With HSE06 hybrid DFT, we obtain for MnCo3Pd in Imm2 (-2.4% biaxial strain in the (010) plane) a total magnetic moment per atom of 1.97 μB per atom.
Calculations on LiHg2InSe2S2 in P-4 (+2% biaxial strain in the (001) plane, other dimensions held) with HSE06 hybrid DFT yield a theoretical smallest valence-to-conduction band gap at the same k-point of 1.458 eV.
Calculations on monoclinic SbSe2 in #12 (+3% isotropic strain within the (001) plane) with HSE06+D3 yield a theoretical bandgap of 1.39 eV.
Calculations on Co2AlSi in Fm-3m (spins ferromagnetic) with rVV10 yield a DOS within ~0.4 eV of E_F of 0.416 states/eV per atom, a near-E_F spin polarization of 28.47 %, a G_Hill of 101.8 GPa, a Young's modulus (Voigt–Reuss–Hill average) of 261.3 GPa, an elastic stiffness constant C11 of 303.6 GPa and an elastic stiffness constant C12 of 149.3 GPa.